Simulation summary

Q: What does r²SCAN shifted to the HSE06 gap with spin–orbit coupling give for Cs₂Pb₂S₃ [P2₁/c, no. 14]?
A: The refractive index at 589 nm (nearly perpendicular to the ab plane) is 2.68, the refractive index at 589 nm (along b) is 2.69 and the refractive index at 589 nm (at 5° from a) is 3.31.

Q: What does r²SCAN with spin–orbit coupling give for Ba₆Mg₇H₂₆ [Immm, no. 71]?
A: The valence spin splitting is 0.00 meV, the valence spin splitting coefficient α is 0.00 eV Å, the conduction spin splitting is 0.00 meV and the conduction spin splitting coefficient α is 0.00 eV Å.

Q: What does r2SCAN give for MgZr₂Zn₂ [Cmmm, no. 65]?
A: The permittivity at 633 nm (ε1) is -4.1 and the permittivity at 633 nm (ε2) is 24.

Q: What does r2SCAN give for Zr₃Co₂Ru [Cmmm, no. 65]?
A: The mean interband ε2 from 800 to 2500 nm is 21.